Ba2EuBiO6 (Fm-3m) was studied in r²SCAN+rVV10, where its calculated bandgap energy equals 0.48 eV. trigonal CaZn₂As₂ (P3̄m1, No. 164) was studied in r2SCAN meta-GGA, where its calculated bandgap energy equals 0.87 eV. Within HSE06 hybrid DFT, tetragonal CoMn₃Te₄ (P4̄2m, No. 111) is found to have a calculated bandgap energy of 1.54 eV. Within HSE06 hybrid DFT, trigonal Li₂SnF₆ (P3̄1m, No. 162) is found to have a calculated bandgap energy of 7.88 eV. rhombohedral La₂Ni₃Zn₁₄ (R3̄m, No. 166) was studied in r2SCAN meta-GGA, where its calculated bandgap energy equals 0.00 eV. spinel Y2CdSe4 (Fd-3m) was studied in r2SCAN meta-GGA, where its calculated bandgap energy equals 1.08 eV. trigonal Li₂CoO₂(O₂) (P3̄m1, No. 164) was studied in r²SCAN+U, where its calculated bandgap energy equals 0.00 eV. tetragonal CsKS (P4/nmm, No. 129) was studied in HSEsol, where its calculated bandgap energy equals 3.33 eV. hexagonal Li₅NS (P6₃/mmc, No. 194) was studied in r²SCAN+rVV10, where its calculated bandgap energy equals 2.90 eV. hexagonal CsCdSb (P6̄m2, No. 187) was studied in HSE06 hybrid DFT, where its calculated bandgap energy equals 0.67 eV. Within HSE06 hybrid DFT, rhombohedral TlVF₆ (R3̄, No. 148) is found to have a calculated bandgap energy of 3.08 eV. RaBe2N2 (I4/mcm) was studied in HSE06 hybrid DFT, where its calculated bandgap energy equals 1.83 eV. tetragonal RbLa₂Br₅ (I4/mcm, No. 140) was studied in HSE06 hybrid DFT, where its calculated bandgap energy equals 0.77 eV. Within HSE06 hybrid DFT, orthorhombic NaScP₂S₆ (Fdd2, No. 43) is found to have a calculated bandgap energy of 3.76 eV. tetragonal NaBeP (P4/nmm, No. 129) was studied in HSE06 hybrid DFT, where its calculated bandgap energy equals 2.22 eV. tetragonal Ag₃PSe₄ (I4̄2m, No. 121) was studied in HSE06 hybrid DFT, where its calculated bandgap energy equals 1.28 eV. Within r²SCAN+rVV10, hexagonal UPH (P6̄m2, No. 187) is found to have a calculated bandgap energy of 0.00 eV. cubic MnFe₃B (Pm3̄m, No. 221) was studied in r2SCAN meta-GGA, where its calculated bandgap energy equals 0.00 eV. cubic NaSr₂Sb (Fm3̄m, No. 225) was studied in HSE06 hybrid DFT, where its calculated bandgap energy equals 0.00 eV. TlRhSnBr6 (R3) was studied in HSE06 hybrid DFT, where its calculated bandgap energy equals 2.23 eV. Mg(HSO4)2·2H2O (P-1) was studied in DD-r²SCANH, where its calculated bandgap energy equals 10.85 eV. Within HSE06 hybrid DFT, monoclinic HgCl (P2₁/c, No. 14) is found to have a calculated bandgap energy of 3.59 eV. In experiments on HgCl (I4/mmm), the band gap is 3.5 eV. monoclinic PbBeGeO₄ (Cm, No. 8) was studied in HSE06 hybrid DFT, where its calculated bandgap energy equals 5.16 eV. orthorhombic AlPO₄ (C222, No. 21) was studied in HSE06 hybrid DFT, where its calculated bandgap energy equals 7.38 eV. When AlPO4 (phase not stated) is measured, the optical gap is 8.1 eV. Within HSE06 hybrid DFT, KTlTe (P63/mmc) is found to have a calculated bandgap energy of 0.46 eV. Sn2P2S6 (R-3) was studied in G0W0 with spin-orbit coupling, where its calculated bandgap energy equals 2.37 eV. Within HSEsol, LiIn3P2Te2 (P-4m2) is found to have a calculated bandgap energy of 1.52 eV. monoclinic CoFe₂Se₄ (P2/c, No. 13) was studied in r2SCAN meta-GGA, where its calculated bandgap energy equals 0.00 eV. trigonal ordered K₁.₅Li₀.₅BeF₄ (P3̄m1, No. 164) was studied in DD-r²SCANH, where its calculated bandgap energy equals 13.78 eV. Within HSE06 hybrid DFT, orthorhombic Cu₅SbS₄ (Cmc2₁, No. 36) is found to have a calculated bandgap energy of 1.16 eV. Within HSE06 hybrid DFT, KBOS (Ima2) is found to have a calculated bandgap energy of 3.93 eV. tetragonal LaPd₂BiSb (P4/nmm, No. 129) was studied in r2SCAN meta-GGA, where its calculated bandgap energy equals 0.00 eV.